Simulation summary

When a Hf atom (bonded to 4 Br, and to 2 N of the surface) of intact adsorbed HfBr4 on a-Si3N4 with 4.3 NH2 sites and 4.3 NH sites per nm² of surface (areal coverage of 0.86 per square nanometer) is calculated with r²SCAN+rVV10 (remark: one small patch, and a learned potential made the glass; the surface is metastable, as it has a lower form; at best metastable, as a reacted form is lower), the distance from Hf to its nearest bonded Br neighbour is 2.50 angstrom, the maximum Hf–Br bond length is 2.62 angstrom, the shortest Hf–N bond length to the surface is 2.32 angstrom, the max. Hf-N bond length (adsorbate-substrate) is 2.35 angstrom and the vertical position with respect to the top non-H surface atom prior to adsorption is 0.8 angstrom.